Calculated properties

At the mBEEF level, Al5B2P2Sb5 (R3m, rhombohedral) shows a calculated band gap E_g of 0.00 eV.